Computed values

At the r2SCAN meta-GGA level, Te-doped Si (Fd-3m, 9.2×10²⁰ cm⁻³, 1.85 at.% substitutional Te) (periodic array of neutral dopants, at the undoped r2SCAN lattice, site symmetry -43m) (remark: not checked against measurements) shows an average distance from Te to its nearest neighbors of 2.633 angstrom, a Te off-centering distance of 0.00 angstrom and an avg. NN bond length of the replaced host atom (undoped) of 2.357 angstrom.
According to r2SCAN meta-GGA, heavily tellurium-doped GaN (P63mc, 6.25% of the nitrogen replaced, 2.7×10²¹ dopant atoms/cm³) (periodic array of neutral dopants, at the undoped r2SCAN lattice, site symmetry 3m) (remark: not checked against measurements) has an average distance from Te to its nearest neighbors of 2.394 angstrom, a smallest first-neighbour distance around tellurium of 2.384 angstrom, a largest first-shell Te–neighbor separation of 2.423 angstrom, a Te off-centering distance of 0.05 angstrom and an avg. NN bond length of the replaced host atom (undoped) of 1.948 angstrom.